Na<sub>3</sub>Ag<sub>3</sub>P<sub>2</sub> (R-3m) by r2SCAN => energy separation between the two highest valence bands 0.00 eV
Ba2AgAu3Ga4 (P-4m2) by r2SCAN => interband contribution to ε<sub>2</sub> at 0.5 eV 79, interband contribution to ε<sub>2</sub> at 0.75 eV 40, interband contribution to ε<sub>2</sub> at 1 eV 28, interband contribution to ε<sub>2</sub> at 1.25 eV 27, interband contribution to ε<sub>2</sub> at 1.5 eV 26, interband contribution to ε<sub>2</sub> at 2 eV 17
SrLaCuSe3 (Pnma) by r2SCAN+rVV10 => avg. Bader vol. (Sr) 19.1 Å3, avg. Bader vol. (La) 21.7 Å3, avg. Bader vol. (Cu) 14.3 Å3, avg. Bader vol. (Se) 31.4 Å3
CsAgOsBr<sub>6</sub> (P312) by r2SCAN+rVV10 => heat of formation -0.6 eV/atom